interfacial Si dangling bond (O₂Si back-bonds) at the Si(001)/SiO<sub>2</sub> interface, structural model 2, 0.9 Å into the amorphous SiO2 from interface 1, total charge 0, reaction: Si-F + H2O → Si-OH + HF by r2SCAN+rVV10 (remark: one path at one site in one model; not checked against measurements) -> energy of the reaction's starting structure, taking the isolated uncharged passivated site plus H<sub>2</sub>O in vacuum as zero -0.44 eV, transition-state energy relative to the isolated neutral passivated site and gas-phase H<sub>2</sub>O 0.85 eV
a Ga dangling bond (backed by two As and one O) near the interface of Al2O3 on cation-terminated In0.5Ga0.5As(001), 0.5 Å into the In0.5Ga0.5As from interface 1, the upper cation-terminated (001) face of In0.5Ga0.5As against Al2O3, total charge 0, reaction: Ga-H + H2O → Ga-OH + H2 by RPBE (remark: one path at one site in one model; not checked against measurements) -> energy of the reaction's starting structure, taking the isolated uncharged passivated site plus H<sub>2</sub>O in vacuum as zero 0.22 eV, transition-state energy relative to the isolated neutral passivated site and gas-phase H<sub>2</sub>O 1.31 eV
a Si dangling bond (backed by two Si and one O) near the interface of HfO2 on Si(001), 0.6 Å into the Si from interface 2, the lower (001) face of Si against HfO2, total charge 0, reaction: Si-H + H2O → Si-OH + H2 by r2SCAN+rVV10 (remark: one path at one site in one model; not checked against measurements) -> energy of the reaction's starting structure, taking the isolated uncharged passivated site plus H<sub>2</sub>O in vacuum as zero -0.49 eV, transition-state energy relative to the isolated neutral passivated site and gas-phase H<sub>2</sub>O 1.18 eV, final-state energy minus the summed energies of the separate neutral passivated site and gas-phase H<sub>2</sub>O molecule -1.36 eV
N3≡Ga• dangling bond near the Al<sub>2</sub>O<sub>3</sub>/Al<sub>0.25</sub>Ga<sub>0.75</sub>N(0001) interface, 0.9 Å into the Al0.25Ga0.75N from interface 1, the Ga face, (0001), of Al0.25Ga0.75N against Al2O3, total charge 0, reaction: among the atoms of Ga-F + H2O, a step that breaks Ga-F, O-Al, Al-F and O-H and forms O-H, Al-O and Al-F by HSE06 (remark: one path at one site in one model; the reactants have a lower arrangement; not checked against measurements) -> energy of the reaction's starting structure, taking the isolated uncharged passivated site plus H<sub>2</sub>O in vacuum as zero 0.70 eV
dangling bond of Si3≡Si• type near the Si(001)/Al<sub>2</sub>O<sub>3</sub> interface, 0.5 Å into the Si from interface 2, the lower (001) face of Si against Al2O3, total charge 0, reaction: Si-F + H2O → Si-OH + HF by r2SCAN+rVV10 (remark: one path at one site in one model; not checked against measurements) -> energy of the reaction's starting structure, taking the isolated uncharged passivated site plus H<sub>2</sub>O in vacuum as zero -0.57 eV, transition-state energy relative to the isolated neutral passivated site and gas-phase H<sub>2</sub>O 0.76 eV, final-state energy minus the summed energies of the separate neutral passivated site and gas-phase H<sub>2</sub>O molecule -0.25 eV
Si₂Ge-back-bonded Ge dangling bond near the interface of SiO<sub>2</sub> with strain-free Si<sub>0.5</sub>Ge<sub>0.5</sub>(001), 1.4 Å into the Si0.5Ge0.5 from interface 1, total charge 0, reaction: Ge-F + H2O → Ge-OH + HF by HISS (remark: one path at one site in one model; not checked against measurements) -> energy of the reaction's starting structure, taking the isolated uncharged passivated site plus H<sub>2</sub>O in vacuum as zero -0.07 eV, transition-state energy relative to the isolated neutral passivated site and gas-phase H<sub>2</sub>O 1.07 eV, final-state energy minus the summed energies of the separate neutral passivated site and gas-phase H<sub>2</sub>O molecule 0.10 eV